| crystal | system | functional | remark | result |
|---|---|---|---|---|
| the reaction HCOOH* → HCOO* + H* on Ru(0001) precovered with 9.8 O per nm² | 1.02 nm² cell | rev-vdW-DF2 | this method missed its lab check on clean surfaces' barriers; any barrier to entering the layer is left out | TS energy vs. gas-phase reactant -0.21 eV |
| the reaction CH3CH(CH3)OH* → CH3CH(CH3)O* + H* on Mo(110) precovered with 5.3 I per nm² | 1.12 nm² cell | optB88-vdW//rev-vdW-DF2 | the same calculation in rev-vdW-DF2 missed its lab check on clean surfaces' barriers; any barrier to entering the layer is left out | TS energy vs. gas-phase reactant -0.28 eV |
| splitting of RhCl(CO)2* into RhCl(CO)* and CO* on the (211) face of rhodium with preadsorbed aluminum at 5.6 × 10¹⁴ cm⁻² | surface cell area 1.07 nm² | rev-vdW-DF2 | this method missed its lab check on clean surfaces' barriers | TS energy vs. gas-phase reactant -4.25 eV; transition-state energy relative to that on the clean surface, both referenced to the gas phase 0.09 eV |
| surface reaction IrF6_ads → IrF5_ads + F_ads on Ir(211) with 7.3 × 10¹⁴ cm⁻² of preadsorbed NH | surface cell area 1.09 nm² | optB88-vdW//rev-vdW-DF2 | the same calculation in rev-vdW-DF2 missed its lab check on clean surfaces' barriers; the layer rearranges into a higher form than its reference, and a lower one may exist | TS energy vs. gas-phase reactant -2.55 eV |
| H transfer to the surface (SiH3CH3* → SiH2CH3* + H*) on the Si-terminated (112) slab of tetragonal WSi2 with a preadsorbed Cl layer of 8.0 atoms nm⁻² | surface cell area 1.24 nm² | RPBE//rev-vdW-DF2 | the layer has a lower arrangement that the search missed; the surface itself rearranges; counts from the reactant's rearranged layer; the top may be too high, as its layer is in a higher form than the reactant's; may include a further rebuilding of the surface | TS energy vs. gas-phase reactant 2.80 eV |
| SiH2I2* scission to SiH2I* + I* on Si-terminated RhSi (011) (MnP structure type, axis convention b < a < c) precovered by 8.8 Cl nm⁻² | surface cell area 1.58 nm² | optB88-vdW//rev-vdW-DF2 | the same calculation in rev-vdW-DF2 missed its lab check on clean surfaces' barriers; a lower path may have been missed; any barrier to entering the layer is left out | TS energy vs. gas-phase reactant 0.30 eV |
| reaction SiH2Cl2* → SiH2Cl* + Cl* on Si-terminated PtSi(011) (axes b < a < c) precovered with 6.3 Cl per nm² | surface cell area 1.58 nm² | rev-vdW-DF2 | this method missed its lab check on clean surfaces' barriers; the barrier may be too high, as the path starts above the reactants' lowest state; the surface itself rearranges; the layer rearranges into a higher form than its reference, and a lower one may exist | TS energy vs. gas-phase reactant 1.92 eV |
| the reaction SiHCl3* → SiHCl2* + Cl* on Si-terminated NbSi2(10-12) precovered with 13.7 Si per nm² | 1.53 nm² cell | RPBE//rev-vdW-DF2 | the layer has a lower arrangement that the search missed | TS energy vs. gas-phase reactant 1.39 eV |
| transfer of one chlorine atom from Si2Cl6* to the surface, leaving SiCl2SiCl3*, on Co/Si-terminated CoSi(100) at an initial coverage of 20.5 Co* per nm² | surface cell area 1.17 nm² | optB88-vdW//rev-vdW-DF2 | the same calculation in rev-vdW-DF2 missed its lab check on clean surfaces' barriers; further bonds break past the saddle | TS energy vs. gas-phase reactant -0.85 eV |
| the reaction Si3H8* → SiH3SiHSiH3* + H* on Si-terminated C54-TiSi2(111) precovered with 15.4 F per nm² | 1.36 nm² cell | r2SCAN+rVV10//rev-vdW-DF2 | the same calculation in rev-vdW-DF2 missed its lab check on clean surfaces' barriers; the layer has a lower arrangement that the search missed; the surface itself rearranges; counts from the reactant's rearranged layer; the top may be too high, as its layer is in a higher form than the reactant's; may include a further rebuilding of the surface | TS energy vs. gas-phase reactant 2.28 eV |
| the reaction Ni(CH2CHCH2)2* → Ni(CH2CHCH2)* + CH2CHCH2* on Si-terminated NiSi2(111) precovered with 5.2 CH2CHCH2 per nm² | 1.15 nm² cell | optB88-vdW//rev-vdW-DF2 | the same calculation in rev-vdW-DF2 missed its lab check on clean surfaces' barriers; the layer has a lower arrangement that the search missed; the layer rearranges into a higher form than its reference, and a lower one may exist; the search may have missed a lower arrangement of the layer; any barrier to entering the layer is left out | TS energy vs. gas-phase reactant -0.08 eV |
| elementary step SiCl4* → SiCl3* + Cl* on the Cl-precovered (9.0 per nm²) Si-terminated CoSi2(111) surface | surface cell area 1.12 nm² | optB88-vdW//rev-vdW-DF2 | the same calculation in rev-vdW-DF2 missed its lab check on clean surfaces' barriers; the barrier may be too high, as the path starts above the reactants' lowest state; the saddle has no imaginary mode on a rigid slab; the surface itself rearranges; the layer rearranges into a higher form than its reference, and a lower one may exist; may include a further rebuilding of the surface; the saddle is mainly another motion than the bond's breaking | TS energy vs. gas-phase reactant 2.45 eV; transition-state energy relative to that on the clean surface, both referenced to the gas phase 1.83 eV |